{"formula": "individual Ag adatom at the Cu(111) B-step with triangular microfacets", "xc": "RPBE", "remark": "the same calculation in r2SCAN+rVV10 missed its lab check on metal adatoms", "adsorption energy of the adatom attached to the step from the lower terrace, free-atom reference (negative = bound) [eV]": -2.186}
{"formula": "single Rh adatom at an A-type step on Rh(111) with Co in every other edge site", "xc": "DFT (PBEsol)", "remark": "the same calculation in r2SCAN+rVV10 missed its lab check on metal adatoms; the added element's arrangement is assumed", "adsorption energy of the adatom attached to the step from the lower terrace, free-atom reference (negative = bound) [eV]": -6.276}